Simulation summary

CoPtTi2 [P4/mmm, no. 123] by r2SCAN => saturation magnetization 0.033 T, degree of spin polarisation at the Fermi energy 26 %
Al2Fe2IrMn2Pt [P-4m2, no. 115] by r2SCAN => saturation magnetization 0.009 T, degree of spin polarisation at the Fermi energy -12 %
HfNbO6Sr2 [Fm-3m, no. 225] by r2SCAN => saturation magnetization 0.023 T, degree of spin polarisation at the Fermi energy 8 %
AuBaPuTe3 [Cmcm, no. 63] by r2SCAN+rVV10 => saturation magnetization 0.30 T
Na2NiPuO6 [P21/c] by r2SCAN+U => saturation magnetization 0.20 T
KNpPuBr6 [P-31c] by r2SCAN+U => saturation magnetization 0.33 T
Ti4VCo5 [P4/mmm] by r2SCAN => saturation magnetization 0.50 T, degree of spin polarisation at the Fermi energy 67 %
Cr3MgO24S6 [R3, no. 146] by r2SCAN+U => saturation magnetization 0.22 T
Ir2Ni2Rh [P-3m1, no. 164] by r2SCAN => saturation magnetization 0.29 T, degree of spin polarisation at the Fermi energy -14 %
Cl6CsK2Pu [R3, no. 146] by r2SCAN+rVV10 => saturation magnetization 0.16 T
Cl6MnPa [P-31m, no. 162] by r2SCAN+U+rVV10 => saturation magnetization 0.20 T
MoNi5Pt6 [Immm, no. 71] by r2SCAN => saturation magnetization 0.14 T, degree of spin polarisation at the Fermi energy -25 %
Ti3In [Pm-3m] by r2SCAN => saturation magnetization 0.72 T, degree of spin polarisation at the Fermi energy 27 %
C28H18Eu2N4O16S2 [P-1, no. 2] by r2SCAN+rVV10 => saturation magnetization 0.20 T, degree of spin polarisation at the Fermi energy 70 %
Mg6ScY2 [P6/mmm, no. 191] by r2SCAN => saturation magnetization 0.009 T, degree of spin polarisation at the Fermi energy 0.0 %
CoNi7 [Fm-3m, no. 225] by r2SCAN => saturation magnetization 0.95 T, degree of spin polarisation at the Fermi energy -72 %